Computed values

Within r²SCAN, MgSnAsP [I212121] is found to have a κ<sub>ph</sub>,a (300 K, r2SCAN BTE) of 12.81 W/m·K, a b-axis κ<sub>l</sub> at T = 300 K obtained by solving the BTE with the r²SCAN functional of 13.38 W/m·K, a c-axis lattice thermal conductivity at 300 K from the Boltzmann transport equation with r2SCAN of 13.88 W/m·K, a phonon mean free path at which the normalized cumulative κ<sub>L</sub> reaches 0.5 (BTE with r2SCAN, T = 300 K) of 217.9 nm, an average LTC at 300 K excluding isotope scattering, from r2SCAN Boltzmann transport calculations of 13.78 W/m·K and a τ<sub>4ph</sub>⁻¹/τ<sub>tot</sub>⁻¹ for heat-carrying modes (r2SCAN-BTE, T = 300 K) of 8.5 %.